Simulation summary

According to r²SCAN+rVV10, tetragonal Ca-In-Bi compound CaIn₂Bi [P4/mmm] has an elastic constant (C11) of 62.3 GPa, an elastic constant (C12) of 37.4 GPa, an elastic constant (C13) of 31.4 GPa, an elastic constant (C33) of 53.6 GPa, an elastic constant (C44) of 15.9 GPa and an elastic constant (C66) of 18.7 GPa.
According to DFT-r2SCAN, hexagonal Sc-Co compound ScCo₂ [P6₃/mmc] has a mean Bader basin volume (Sc) of 10.7 Å³ and a mean Bader basin volume (Co) of 15.3 Å³.
According to DFT-r2SCAN, monoclinic Zr-Nb-Rh compound Zr₆NbRh₂ [C2/m] has a field gradient Vzz (Nb) of 6.91 ×10²¹ V/m², a field gradient's asymmetry (Nb) of 0.05, a quadrupole coupling size (Nb) of 53.4 MHz, a highest NQR line (Nb) of 8.91 MHz, a field gradient Vzz (Rh) of -5.05 ×10²¹ V/m² and a field gradient's asymmetry (Rh) of 0.07.
According to DFT-r2SCAN, rhombohedral zirconium oxide Zr₃O [R3̄c] has an interband ε2 (3 eV) of 17 and an interband ε2 (5 eV) of 8.2.
At the DFT-r2SCAN level, tetragonal Mg-Ti-Co compound MgTiCo₂ [P4/mmm] shows an interband ε2 (0.5 eV) of 13, an interband ε2 (0.75 eV) of 14, an interband ε2 (1 eV) of 20, an interband ε2 (1.25 eV) of 26, an interband ε2 (1.5 eV) of 30 and an interband ε2 (2 eV) of 24.
According to r²SCAN with spin–orbit coupling, TlHCO2 [Pnna] has a r2SCAN gap with the coupling of 3.45 eV.
According to r²SCAN+rVV10, orthorhombic palladium platinum gold telluride PdPtAuTe₄ [Imma] has a volume of 26.2 Å³/atom.
According to DFT-HSE06, monoclinic barium cobalt ruthenium oxide Ba₂CoRuO₆ [Cm] has a calculated least direct gap of 1.76 eV.
At the DFT-r2SCAN level, orthorhombic strontium gallium sulfide SrGa₄S₇ [Pmn2₁] shows an electron density of states mass of 0.89 m_e, an effective density of conduction states at 300 K of 2.1e+19 per cm³, a distance to the next conduction band of 0.12 eV, a hole mass of 2.3 m_e, a hole density of states mass of 3.8 m_e and an effective density of valence states at 300 K of 1.8e+20 per cm³.
According to DFT-r2SCAN, trigonal Bi₂Hf₄SbP [P3̄m1] has a colour CIELAB (L*) of 74, a colour CIELAB (a*) of -1, a colour CIELAB (b*) of -1 and a colour CIELAB (C*) of 1.
At the DFT-r2SCAN level, tetragonal Ca-Pt-Zn-Al compound CaPt₂ZnAl [I4̄m2] shows a field gradient Vzz (Ca) of 3.07 ×10²¹ V/m², a field gradient's asymmetry (Ca) of 0.00, a quadrupole coupling size (Ca) of 3.03 MHz, a highest NQR line (Ca) of 0.649 MHz, a field gradient Vzz (Zn) of 1.19 ×10²¹ V/m² and a field gradient's asymmetry (Zn) of 0.00.
At the r²SCAN+rVV10 level, monoclinic Ba₆Sb₂PCl₃ [C2/m] shows an electrons per atom (filled shells, Ba 5p) of 6.0, a band centre from the valence band top (filled shells, Ba 5p) of -13.23 eV, an electrons per atom (filled shells, Sb 5s) of 1.8, a band centre from the valence band top (filled shells, Sb 5s) of -7.30 eV, an electrons per atom (filled shells, Sb 5p) of 5.0 and a band centre from the valence band top (filled shells, Sb 5p) of -0.46 eV.
At the r²SCAN+rVV10 level, orthorhombic potassium sodium calcium bromide K₂NaCaBr₅ [Cmc2₁] shows an electron mass (along a) of 0.34 m_e, an electron mass (along c) of 0.43 m_e and an electron mass (along b) of 0.43 m_e.
According to DFT-r2SCAN, the 119Sn nuclear gamma resonance (NGR) spectrum of orthorhombic Mg-Pd-Sn compound Mg₅Pd₂Sn₂ [Cmce] has an isomer shift against CaSnO3 or SnO2 (Sn) of 2.42 mm/s, a quadrupole splitting (Sn) of 1.27 mm/s, a field gradient Vzz (Sn) of -15.1 ×10²¹ V/m² and a field gradient's asymmetry (Sn) of 0.31.
At the r²SCAN+U+rVV10 level, tetragonal thallium chromium bromide Tl₄CrBr₆ [P4/mnc] shows a Curie Weiss temperature of -4.4 K.
According to r²SCAN+rVV10, tetragonal Rb₅Cs₂O₂Cl₃ [I4/mmm] has a mean electron mass of 0.45 m_e.